Calculated properties

Cd3RhYZn (R3m) by SOGGA => K0 107 GPa
Co5Nb (Cmmm) by DFT-PBEsol => K0 237 GPa
BaO14Sr5Ti4 (Cmmm) by SevenNet-0 (machine-learned potential) => K0 132 GPa
Pd8Al2Sb (C2/m) by PET-MAD-S 1.6 (machine-learned potential) => K0 138 GPa
Ca3SnSe4 (Pm-3m) by DFT-r2SCAN => K0 53 GPa
CdSiSb2 (I-42d) by DFT-PBEsol => K0 51 GPa
HfSe2 (R-3m) by rev-vdW-DF2 => K0 33 GPa
IrTe6V2 (C2/m) by DFT-PBEsol => K0 73 GPa